(001)-oriented Si with an otherwise Cl-saturated 2×1 surface reconstruction, reaction C2H4(g) → C2H4* (addition to dangling bonds; one C atom bonds to each site) at the two atoms of one dimer (bare Si and bare Si), 2.36 nm² cell; r2SCAN+rVV10 (remark: this method missed its lab check on barriers); Ea (from the adsorbed state) 0.05 eV; ΔE‡ relative to separated reactants -0.95 eV; activation barrier for the reverse reaction 1.67 eV
methyl-terminated amorphous SiO2 with residual OH (2.8 Si-CH3 and 1.4 OH per nm²), a model of SiOCH, reaction C3H9Si* + H2 → C3H10Si + H* at a full inhibitor layer of (diethylamino)trimethylsilane (bound by SiMe3(NEt2) + H* → SiC3H9* + C4H11N; 0.7 per nm²), 1.45 nm² cell; ωB97M-V//r2SCAN+rVV10 (remark: r2SCAN+rVV10 missed its lab check on layers' densities and losses; one patch of a glass that a learned potential made; the slab may have a lower form); Ea from the adsorbed state 2.76 eV; apparent barrier (transition state vs. separated reactants) 2.67 eV; ΔEr for forming the adsorbed products from the non-interacting reactants 0.88 eV; overall energy change of reaction from isolated reactants to isolated products 1.37 eV; energy required to desorb the gaseous product 0.50 eV
unmodified α-Al2O3(0001) surface, etch step CHF3(g) → CF2 (near the surface, with no covalent bond to it) + F (on 1 Al) + H (on 1 O) (CHF3 breaking its C-F bond), 1.37 nm² cell; ωB97M-V//r2SCAN+rVV10 (remark: not checked against measurements); intrinsic activation energy (relative to the adsorbed reactant) 0.73 eV; energy of the transition state relative to the isolated reactants -0.08 eV; activation energy of the reverse reaction 0.16 eV
a-SiCN:H with 39 at.% H (modeled as Si36N22C28H54), reaction Si-N + HBr → Si-Br + H-N of one molecule with one Si-N bond, at one 1.76 Å bond picked for a low transition state, with the attacked Si bonded to 1 H, 1 N and 2 C, and the leaving N to 3 Si at angles of 112° and 128° to the bond; PBE0-D3(BJ) on r2SCAN+rVV10 geometries (remark: barely checked against measurements; the glass is a bond-switching model; probably about 0.2 eV too low, to judge by coupled cluster on molecules; the molecule is no longer intact at the start; a higher saddle may lie on the way); ETS − E(lowest state of the molecule beside the bond) 0.71 eV
Ge(001)-(2×1) with all other surface sites capped by H, reaction SiH2* → Si* + H2(g) (elimination from an adsorbed fragment; the group's H leaves with one of its own H atoms) bridging neighbouring atoms of two dimers in one row (Ge and Ge), 2.56 nm² cell; r2SCAN+rVV10 (remark: not checked against measurements); activation energy Ea 1.96 eV; Ea,rev (from adsorbed products) 0.72 eV
β-Si3N4(0001) terminated with 6.0 NH2 and 6.0 NH groups per nm², reaction N-H* + ZrCl4 → N-ZrCl3* + HCl (first ligand exchange), 1.50 nm² cell; ωB97M-V//r2SCAN+rVV10 (remark: r2SCAN+rVV10 missed its lab check on barriers; a higher saddle may lie on the way; other bonds change too); activation barrier from the adsorbed state 0.94 eV; overall barrier height, largest energy difference between any state and a later, higher one, counting desorption 1.16 eV
amorphous Na2Si2O5, reaction Si-O + H2O → Si-OH + H-O of one molecule with one Si-O bond, at the bond with the lowest transition state found; r2SCAN on r2SCAN+rVV10 geometries (remark: barely checked against measurements; a learned potential made the glass; probably about 0.2 eV too low, to judge by coupled cluster on molecules; the search is unsure in glasses with a metal; the attacked bond doesn't fully break; includes the molecule's move from another atom, where it may react more easily); ETS − E(lowest state of the molecule beside the bond) 0.71 eV
clean TiN (100) facet, reaction MoO2Cl2 → MoO2Cl* + Cl* at a full inhibitor layer of 1,2,4-triazole (bound by triazole → C2H2N3* + ½ H2; 5.6 per nm²), 1.78 nm² cell; rev-vdW-DF2//r2SCAN+rVV10 (remark: not checked against measurements; its electronic state is in doubt); Ea from the adsorbed state 1.93 eV
amorphous HfO2 with 6.7 OH/nm², reaction O-H* + SnCl4 → O-SnCl3* + HCl, 1.19 nm² cell; HSE06-D3(BJ)//r2SCAN+rVV10 (remark: r2SCAN+rVV10 missed its lab check on barriers; a lower path may exist; one patch of a glass that a learned potential made; the saddle may be that of another motion); Ea from the adsorbed state 1.55 eV; apparent barrier (transition state vs. separated reactants) -0.73 eV
Ti(0001) with 7.6 F per nm² on its terrace, etch step *TiF + *F → TiF2(g) (the Ti is an adatom, and takes F from the terrace), 1.19 nm² cell; rev-vdW-DF2//r2SCAN+rVV10 (remark: not checked against measurements; its electronic state is in doubt; r2SCAN+rVV10's magnetism here may be an artefact; the initial surface has a lower form); energy barrier 0.44 eV
bare GaN(10-10), reaction Ga(CH3)3(g) → Ga(CH3)2* + CH3* (dissociative adsorption; Ga(CH3)2 goes to the N atom and CH3 to the Ga atom) at two top atoms that surface each other across a trough (bare Ga and bare N), 1.32 nm² cell; ωB97M-V//r2SCAN+rVV10 (remark: r2SCAN+rVV10 missed its lab check on barriers); activation barrier from the adsorbed state 0.03 eV; apparent activation energy (TS relative to the separated reactants) -1.72 eV; activation energy of the reverse reaction 0.35 eV
clean Si(001)-2×1 with its outermost two layers replaced by Ge, reaction SiHCl3(g) → SiHCl2* + Cl* (dissociative adsorption; the two halves go to the two atoms of one dimer) at whichever two nearby dimer atoms give the lowest path (bare Ge and bare Ge), 2.36 nm² cell; rev-vdW-DF2//r2SCAN+rVV10 (remark: r2SCAN+rVV10 missed its lab check on barriers); activation barrier from the adsorbed state 0.45 eV; apparent activation energy (TS relative to the separated reactants) 0.08 eV; activation energy of the reverse reaction 1.46 eV; effective energy barrier (largest climb from any state to any later state on the path) 0.45 eV